Calculated properties

Task: estimate the DFT (PBEsol) result for Bi_Pb in La₂O₆PbTi in R3, no. 146 (sublattice concentration 1/4).
Answer: total spin moment per cell 1 μ_B and maximum local spin moment 0.153 μ_B

Q: What does DFT (PBEsol) give for Sb_S in AlPSSe₃ in P1, no. 1 (sublattice concentration 1/8)?
A: The total spin moment per cell is 1 μ_B and the maximum local spin moment is 0.253 μ_B.

Q: What does DFT-LDA give for N_O in AgO₂Rb in Pmmm, no. 47 (sublattice concentration 1/16)?
A: The total spin moment per cell is 1 μ_B and the maximum local spin moment is 0.981 μ_B.

Q: What does rev-vdW-DF2 give for neutral Liᵢ in F₆RaSn in R3̄, no. 148 (24 atoms/cell)?
A: The total spin moment per cell is 1.002 μ_B and the maximum local spin moment is 0.417 μ_B.

Q: What does BLYP give for Pb_In (site 1 of 2) in In₃NiSc₄ in P4/mmm, no. 123 (sublattice concentration 1/12) (remark: doubtful)?
A: The total spin moment per cell is 0.005 μ_B.

Q: What does DFT-LDA give for Cd_Ag in AgCNS in Pnnm, no. 58 (sublattice concentration 1/8) (remark: doubtful: the moment doesn't fit the electron count, so bands are partly filled on this k-mesh)?
A: The total spin moment per cell is 0.751 μ_B and the maximum local spin moment is 0.341 μ_B.

Q: What does DFT (PBEsol) give for a neutral Cl-on-Te antisite in a sheet of RhTeCl (36-atom cell) (remark: doubtful)?
A: The total spin moment per cell is 0.432 μ_B and the maximum local spin moment is 0.062 μ_B.

Task: estimate the DFT (PBEsol) result for a neutral Br vacancy (next to 2 Ge and 1 Pb) in a sheet of PbGe2Br6 (27-atom cell) (remark: doubtful).
Answer: total spin moment per cell 0.500 μ_B and maximum local spin moment 0.091 μ_B